Simulation summary

r²SCAN + T-matrix and Boltzmann transport run on 4H-silicon carbide, Er incorporated on the Si sublattice, 4H polytype, quasicubic silicon site, -1 charge state, without phonon-electron scattering, orientational average (remark: this method missed its lab check on dopants that give free carriers; the defect's scattering is probably a little low) finished: κL at 300 K with 1 × 10¹⁷ defects/cm³ = 424 W/m-K, kL (300 K, defect conc. 1e18 cm⁻³) = 398 W/m-K, lattice heat conductivity for 1 × 10¹⁹ defects per cubic centimeter at 300 K = 297 W/m-K, lattice thermal conductivity (LTC) with 1 × 10^20 defects/cm^3 at T = 300 K = 132 W/m-K
r²SCAN + T-matrix and Boltzmann transport run on rhombohedral indium gallium zinc oxide (R3m), Sn incorporated on the Ga sublattice, orientationally averaged, ordered configuration, 1×10²⁰ cm⁻³ defects in the +1 charge state, without scattering by free carriers (remark: this method missed its lab check on dopants that give free carriers; the defect's scattering is probably a little low; the real, disordered material conducts heat much less well) finished: lattice thermal conductivity κL at 300 K including only the force-constant perturbation of the defect = 24.1 W/m-K
PBEsol (partly with r²SCAN force constants) + T-matrix and Boltzmann transport run on aluminum nitride, Cr incorporated on the Al sublattice, defect charge +1, spin moment 2 μB, concentration 1·10²⁰ cm⁻³, neglecting scattering by free electrons and holes (remark: the same calculation in r2SCAN missed its lab check on dopants that give free carriers; the defect's scattering is probably a little low; leaves out scattering by the defect's spin or reorientation) finished: κ_lat perpendicular to c at 300 K = 193 W/m-K, κL ∥ c at 300 K = 180 W/m-K
PBEsol (partly with r²SCAN force constants) + T-matrix and Boltzmann transport run on gallium(III) nitride, Zr incorporated on the Ga sublattice, +1 charge state, 1 × 10²⁰ defects per cm³, excluding scattering by free carriers, isotropic average (remark: the same calculation in r2SCAN missed its lab check on dopants that give free carriers; the defect's scattering is probably a little low; from a small supercell, whose images affect the defect strongly) finished: lattice thermal conductivity (T = 300 K, boundary mean free path Λb = 20 nm) = 17.8 W/m-K, lattice thermal conductivity (T = 300 K, boundary mean free path Λb = 100 nm) = 43.6 W/m-K, lattice thermal conductivity (T = 300 K, boundary mean free path Λb = 1000 nm) = 87.8 W/m-K
r²SCAN + T-matrix and Boltzmann transport run on sapphire (aluminum oxide), As incorporated on the O sublattice, q = +5, As relaxed off-site to a vacancy–interstitial-like geometry, no electron–phonon scattering, defect density 1e20 cm⁻³ (remark: this method missed its lab check on dopants that give free carriers; the defect's scattering is probably a little low) finished: κ_lat perpendicular to c at 300 K = 21.5 W/m-K, κL ∥ c at 300 K = 21.8 W/m-K
HSE06 (partly with r²SCAN force constants) + T-matrix and Boltzmann transport run on beta-silicon nitride, Se incorporated on the N sublattice, isotropic average, defects of charge +1 at the N(2c) site on the C3 axis, excluding scattering by free carriers (remark: the same calculation in r2SCAN missed its lab check on dopants that give free carriers; the defect's scattering is probably a little low; this method makes the pure crystal's conductivity far too high) finished: κL at 300 K with 1 × 10¹⁷ defects/cm³ = 204 W/m-K, kL (300 K, defect conc. 1e18 cm⁻³) = 197 W/m-K, lattice heat conductivity for 1 × 10¹⁹ defects per cubic centimeter at 300 K = 163 W/m-K, lattice thermal conductivity (LTC) with 1 × 10^20 defects/cm^3 at T = 300 K = 86.1 W/m-K, lattice thermal conductivity (LTC) with 1 × 10^21 defects/cm^3 at T = 300 K = 30.4 W/m-K